Simulation summary

cubic NaBrO3 in P213 was studied in r2SCAN meta-GGA, where its net magnetic moment μ equals 0.00 μ_B/atom.
monoclinic ordered In0.5Ga0.5OCl in P2/c was studied in r2SCAN+rVV10, where its volume per atom equals 17.6 Å3/atom.
Within r2SCAN meta-GGA, B2 NiGa(1 1 0) surface in Pm-3m (no spin) is found to have a work function φ of 4.83 eV.
Within r2SCAN meta-GGA, beta-PrZnPO (remark: 4f moments left out) is found to have a net magnetic moment μ of 0.00 μ_B/atom.
Within r2SCAN meta-GGA, trigonal Ca2Co4Al9Si5 in P-3m1 is found to have a ΔH_f of -0.35 eV/atom.
triclinic Sr2Ca9O11 in P-1 was studied in r2SCAN meta-GGA, where its calculated smallest direct gap equals 4.38 eV.
900 °C-grown Ge with 10^19.8/cm³ Ga doping was studied in HSE with exchange set by host (25% Si, 33% Ge), where its log₁₀ of the valence-band hole concentration in cm⁻³ equals 19.80 and its acceptor ionisation energy equals 0.00983 eV.
deuterium in Ir-doped Rh (1000 ppm Ir, 150 °C) was studied in PBE with harmonic transition-state theory and trapping, where its log10 D_eff (D_eff in m²/s) equals -11.96.
AlSb on +1%-strained GaSb (cation first) was studied in VASP (LAK) (remark: positive if it keeps its carrier in the second material), where its valence-band lineup equals 0.513 eV and its CBM offset equals 0.524 eV.
Nd2Rh2AuSi3 in Amm2 was studied in r2SCAN meta-GGA (remark: 4f moments left out), where its net magnetic moment μ equals 0.00 μ_B/atom.
Within r2SCAN meta-GGA, monoclinic Si7P6S2 in P2/m is found to have a calculated smallest direct gap of 1.22 eV.
The (001) surface of ScZrV2Si2 in P4mm was studied in r2SCAN meta-GGA, where its specific surface energy equals 1.48 J/m^2.
Within r2SCAN meta-GGA, monoclinic La6Ni8H in C2 (no spin) is found to have a ΔH_f of -0.28 eV/atom.
Within r2SCAN meta-GGA, KSbF6 in R-3 is found to have a ΔH_f of -2.78 eV/atom.
cubic HfRe in Pm-3m was studied in DFT (PBE), where its calculated band-gap energy equals 0.00 eV.
Be-doped BP (10^17.3 cm⁻³) grown at 850 °C with an anion share of 0.6 was studied in VASP (PBEsol with hybrid band edges), where its log₁₀ of the valence-band hole concentration in cm⁻³ equals 17.20, its acceptor ionisation energy equals 0.0792 eV and its dopant supersaturation equals -0.291 eV.